Computed values

| compound | space group | system | functional | remark | result |
|---|---|---|---|---|---|
| tetragonal strontium titanate | - | Al_Ti, charge 0, spin 1/2, about C1 symmetry, nucleus: Ti with 6 O at 1.82 to 2.16 Å, 2.16 Å from the atom with the most spin | DD-PBE0 on HSE06 geometries | this charge is never the stable one; some of the distortion may be the host's own; the sign means little, as η is near 1 | ⁴⁷Ti quadrupolar coupling constant 14.1 MHz |
| free-standing Hf₀.₅Zr₀.₅O₂ slab (parent phase: tetragonal P42/nmc, orientation: (101), cation layers: 5) | - | indexed on a 3.6 × 3.6 × 5.2 Å cell, Hf and Zr in alternate planes, with 2 × (O replaced by NH) on each face per 45 Å² cell | r2SCAN+rVV10 | not checked against measurements; sensitive to the arrangement of H | bond length averaged over cation layer 1 counting inward from the surface with the higher vacuum level E_vac 2.182 Å; bond length averaged over cation layer 2 counting inward from the surface with the higher vacuum level E_vac 2.156 Å; bond length averaged over cation layer 3 counting inward from the surface with the higher vacuum level E_vac 2.157 Å; bond length averaged over cation layer 4 counting inward from the surface with the higher vacuum level E_vac 2.157 Å; bond length averaged over cation layer 5 counting inward from the surface with the higher vacuum level E_vac 2.184 Å |
| gaseous Sb(OH) | - | name: hydroxoantimony | ωB97X-D3(BJ) | - | harmonic vibrational wavenumber (mode 1 of 3, in increasing order) 628 1/cm; harmonic vibrational wavenumber (mode 2 of 3, in increasing order) 806 1/cm; harmonic vibrational wavenumber (mode 3 of 3, in increasing order) 3884 1/cm |
| mixed H/F-terminated Si(111), made from the one-H-per-top-Si-atom surface by replacing 0.9 H per nm² with F | - | reaction H(surface) + HF(g) → F(surface) + H2(g), 1.15 nm² cell | RPBE//r2SCAN+rVV10 | r2SCAN+rVV10 missed its lab check on metals | ΔEr averaged over coverage from 0 to this value -0.85 eV |
| wurtzite-type AlN with indium on 25% of the cation sites, segregated to every second (0001) plane | - | stress-free, Al36In12N48 cell, lowest unconstrained path found for polarization reversal in 48 formula units | DFT (r2SCAN) | not checked against measurements | energy barrier for polarization reversal 99.8 meV per formula unit |
| the gas-phase reaction MoOF4 + Si(OH)2(OSiH3)2 → Mo(OSi(OH)(OSiH3)2)(OH)F4 | - | second reactant: a molecular model of a geminal silanol; surface modeled: silica | transition-state theory with Eckart tunneling on PW6B95-D3(BJ)//ωB97X-D3(BJ) | not checked against measurements | decadic logarithm of the reaction rate constant in cm³ per molecule per second at 100 °C in the high-pressure limit -27.3; decadic logarithm of the reaction rate constant in cm³ per molecule per second at 200 °C in the high-pressure limit -25.1; decadic logarithm of the reaction rate constant in cm³ per molecule per second at 300 °C in the high-pressure limit -23.6; decadic logarithm of the reaction rate constant in cm³ per molecule per second at 400 °C in the high-pressure limit -22.5 |
| CF₄* on Ru(0001) | - | - | rev-vdW-DF2 | - | max. F-C bond length (adsorbate) 1.34 Å |
| one niobium atom on an unsupported 1H-WS₂ monolayer with a pair of sulfur vacancies stacked directly above one another in the two faces | - | where it lands | r2SCAN+rVV10 | this method missed its lab check | normal distance to the central plane of the 2D layer 1.98 Å |
| amorphous 3:2:1 indium-gallium-zinc oxide | - | O atom (neighbours In at 2.10 Å (which has 5 O), In at 2.12 Å (5 O), In at 2.24 Å (6 O), In at 2.49 Å (5 O); 2.94 Å from the defect) at an O vacancy (charge +1; the missing O was bonded to 3 In; nearest metals In at 2.1 Å, In at 2.4 Å, In at 3.2 Å, In at 3.3 Å and Ga at 3.5 Å) | HSE06 on r2SCAN geometries | a learned potential made the glass; it may ionize in a larger cell; this form is never the stable one in HSE06 | s-projected atomic spin population (PAW sphere) 0.011 electrons; p-orbital spin population in the atom's PAW sphere 0.019 electrons |
| CsCl-type RuAl with its (110) face coated by a thin layer of melt-quenched SiOCH | - | layer of 57 atoms per nm², mean of 2 samples, 101 Å² surface cell | DFT (r2SCAN) | not checked against measurements; a learned potential made the layer | fraction of reflected electrons with conserved in-plane wavevector 0.56; R_inter (fraction of electrons reflected into another band) 0.37 |
| isolated system of one neutral boron atom and one neutral selenium atom | - | lowest electronic state found, relative to the separate atoms | scalar-relativistic MP2 | not checked against measurements | pair potential V(r) at r = 0.8 Å 81.38 eV; pair potential V(r) at r = 0.9 Å 51.07 eV; pair potential V(r) at r = 1 Å 30.66 eV; pair potential V(r) at r = 1.1 Å 16.82 eV; pair potential V(r) at r = 1.2 Å 7.679 eV; pair potential V(r) at r = 1.3 Å 1.846 eV |
| bare amorphous InGaZnO4 | - | F atom (bonded to Ga of the surface; F-surface Ga 1.76 Å) of reacted XeF2 (split into Xe (on Zn) and 2 × F (on Ga)), coverage 0.86 per nm² | PBEsol ΔSCF on r2SCAN+rVV10 geometries | its lab check passed, but had no case like this; one small patch, and a learned potential made the glass; other products may be lower | EB(F 1s) (adsorbate-free surface E_vac = 0, calibrated to one experimental line) 690.26 eV |
| clean (110) surface of RuAl | - | surface Ru atom (bonded to 6 Al and 4 Ru, and to O and Mo of the adsorbate; level with the adsorbate-free surface's top heavy atom) beside intact adsorbed MoO2Cl2, coverage 1.00 per nm² | PBEsol ΔSCF on r2SCAN+rVV10 geometries | its lab check passed, but had no case like this; partly dissociated, with a bond stretched by over 18%; at best metastable, as a reacted form is lower | Ru 3d5/2 relative binding energy (substrate line set to zero) 0.52 eV |
| charge-compensated Ca-doped tetragonal Hf₀.₅Zr₀.₅O₂ (P42/nmc) with Ca on 3.12% of cation sites and vacancies on 1.56% of O sites | - | clamped to the polar phase's (111) plane at -2% biaxial strain, in its own lowest orientation, one quasi-random Zr16Hf15CaO63 cell | r2SCAN+rVV10 | the tetragonal cell is distorted, and is tetragonal only on average | mean Z* of Ca 2.53 e; mean Z* of Hf 5.22 e; mean Z* of Zr 5.36 e; mean Z* of O -2.64 e |
| amorphous In-Ga-Zn oxide (In:Ga:Zn = 1:3:2) | - | H atom (neighbours Ga at 1.64 Å (which has 3 O), Ga at 1.97 Å (3 O); nearest O at 2.78 and 2.81 Å) at an O vacancy holding one H (charge 0; as H on metal; the missing O was bonded to 3 Ga; nearest metals Ga at 1.8 Å, Ga at 1.8 Å, Ga at 2.0 Å, Ga at 3.5 Å and Zn at 3.5 Å) | HSE06 on r2SCAN geometries | a learned potential made the glass; it may ionize in a larger cell; this form is never the stable one in HSE06 | s-projected atomic spin population (PAW sphere) 0.020 electrons |
| molecular O₂ trapped interstitially in an amorphous In/Ga/Zn oxide, In:Ga:Zn = 3:1:1 | - | - | HSE06 (relaxed in HSE06) | a learned potential made the glass; not checked against measurements, and a related check on crystals missed | standard deviation over sites beside voids of the effective correlation energy U 0.33 eV |
| reaction Mo((CH3)3CN)2(N(CH3)2)(NH2)* → Mo((CH3)3CN)2(N(CH3)2)(NH)* + H* on Mo/N-terminated β-Mo2N(001) | - | - | harmonic transition-state theory on RPBE//rev-vdW-DF2 | the program warned about an electronic state | base-10 logarithm of the forward reaction rate constant in s⁻¹ at 200 °C -0.9; base-10 logarithm of the forward reaction rate constant in s⁻¹ at 300 °C 1.6; base-10 logarithm of the forward reaction rate constant in s⁻¹ at 400 °C 3.3; log10(k_rev/s⁻¹) at 300 °C, per site at unit coverages 2.6 |
| electron-induced dipolar dissociation of gaseous ZnCl(NH₂) into ZnCl⁺ and NH₂⁻ | - | - | PBE0-D3(BJ)//ωB97X-D3(BJ) | not checked against measurements | thermodynamic threshold energy at 0 K 11.79 eV |
| amorphous 2:1:3 indium-gallium-zinc oxide | - | In atom (neighbours O at 1.99, 2.02, 2.12, 2.18 and 2.56 Å; nearest metal Zn at 3.20 Å; 2.36 Å from the defect) at an O vacancy (charge +2; the missing O was bonded to 1 In, 1 Ga and 2 Zn; nearest metals Zn at 2.1 Å, Zn at 2.1 Å, In at 2.4 Å, Ga at 2.6 Å and In at 3.0 Å) | LAK on r2SCAN geometries | such values missed their lab check, which had only other elements; a learned potential made the glass | indium-115 quadrupolar coupling C_Q -432 MHz; asymmetry parameter of the nuclear quadrupole interaction 0.33 |
| dissociative ionization of gaseous SiCl₃(OAc) to SiCl₃⁺ + OAc + 2e⁻ by electron impact | - | - | B2GP-PLYP-D3(BJ)//ωB97X-D3(BJ) | not checked against measurements | thermodynamic threshold energy at 0 K 12.77 eV |
| bare Cu(111) surface | - | Cl atom (bonded to 3 Cu of the surface) of reacted SiMeCl3 (split into CH3Cl2Si (on Cu) and Cl (on Cu)), coverage 1.14 per nm² | RPBE ΔSCF on r2SCAN+rVV10 geometries | its lab check passed, but had no case like this; other products may be lower | Cl 2p3/2 core-electron binding energy (CEBE) from EF on a scale anchored to one measured line 198.35 eV |
| niobium trialuminide (Al₃Nb) | I4/mmm | Fᵢ, D022 structure | PBEsol + defect scattering theory | not checked against measurements; only the initial slope, as a whole at.% may add far less; may not be converged with the cell's size | Δρ0,avg/c in the dilute limit 29.7 μΩ cm per at.% |
| H(ads) on tetragonal MoSi₂(112) with Si termination and 3.2 Cl(ads) per nm² already present | - | 1.24 nm² cell | optB88-vdW//rev-vdW-DF2 | the same calculation in rev-vdW-DF2 missed its lab check on clean surfaces | formation energy w.r.t. H₂ gas -0.30 eV; E_ads − E_ads(clean surface), positive if weaker 0.24 eV |
| gaseous NiH(dmap) | - | name: (1-dimethylamino-2-propoxo)hydridonickel | ωB97M-V//ωB97X-D3(BJ) | spin-contaminated | hydrogen 1s content of the orbital vacated by vertical electron removal 30 %; nickel 3d content of the orbital vacated by vertical electron removal 27 %; nitrogen 2p content of the orbital vacated by vertical electron removal 18 %; nickel 4s content of the orbital vacated by vertical electron removal 15 %; root-mean-square radius of the orbital emptied on vertical ionisation 1.7 Å |
| Pt in place of one Si atom 2.8 Å below the Si/Ti-terminated C54-TiSi2(131) surface | - | axes a < b < c | rev-vdW-DF2 | this method missed its lab check on pure metals | E_sub (Pt replacing Si, solid Pt and Si as references) 0.27 eV; segregation energy relative to the equivalent site 4.6 Å below the surface (negative if this site is favored) -0.48 eV |
| single-layer MoS₂ with 5.7 adsorbed F atoms per nm² | - | reaction HF(g) → F(surface) + 1/2 H2(g), 1.40 nm² cell | RPBE//r2SCAN+rVV10 | not checked against measurements; a rebuilt layer, which a real surface needn't reach; its electronic state is in doubt | ΔEr averaged over coverage from 0 to this value 1.04 eV |
| CoCl2(10-14) | - | reaction Co(CH3CN)* + CH3CN(g) → Co(CH3CN)2* at a top Co atom (originally bonded to 5 Cl), 1.49 nm² cell | ωB97M-V//r2SCAN+rVV10 | not checked against measurements | ligand-uptake reaction energy -0.59 eV |
| gaseous ZnH(tBu) | - | name: (tert-butyl)hydridozinc | ωB97X-D3(BJ) | - | zero-point energy 3.463 eV |
| aluminum (Al) | Fm-3m | Ru_Al | DFT (r2SCAN) | - | Ω_rel (supercell size: 216 sites) -8.0 Å3; d_min(defect–Al) 2.75 Å |
| [Zr(C₂H₃O₂)(OH)₄(H₂O)]⁻ dissolved in water | - | distorted octahedral, singlet, ligand bound by 1 carboxyl O; ligand, in any protonation state: acetate | B3LYP-D4/C-PCM with no outer waters | - | highest harmonic vibrational frequency 3843 1/cm |
| hydroxylated α-Al2O3(0001), with 15.3 bridging OH per nm² | - | Cl atom (in Cl3Ti; bonded to Ti; accepting an H bond from O; Cl-Ti 2.34 Å) of the adsorbed product of the step O-H* + TiCl4 → O-TiCl3* + HCl, coverage 0.73 per nm² | PBEsol ΔSCF on r2SCAN+rVV10 geometries | its lab check passed, but had no case like this; the product may have lower forms | EB(Cl 2p3/2) (adsorbate-free surface E_vac = 0, calibrated to one experimental line) 202.08 eV |
| gaseous CCl⁺ | - | singlet, cation of: chloromethylidyne radical | ωB97X-D3(BJ) | - | zero-point energy 0.076 eV; vibrational frequency (harmonic) 1231 1/cm |